HSE06 on r2SCAN geometries run on V-doped Ge (Fd-3m, 6.8×10²⁰ cm⁻³, 1.56 at.% substitutional V), periodically doped with neutral impurities, r2SCAN cell parameters from before doping, excluding SOC, CB edge read at the L point (remark: this method missed its lab check; the band edge that is followed isn't the host's outermost in this method) finished: theoretical band gap change of the undoped host at the same hole concentration in a jellium background = -0.015 eV
RPBE on rescaled rev-vdW-DF2 geometries run on upward diffusion of subsurface nitrogen at the Si/Ti-terminated (210) facet of TiSi, axes b < c < a, 1.0 N atoms/nm², from its most stable site 2.15 to 4.3 Å deep to that up to 2.15 Å deep (remark: not checked against measurements) finished: overall electronic energy barrier (w/o ZPVE) = 0.71 eV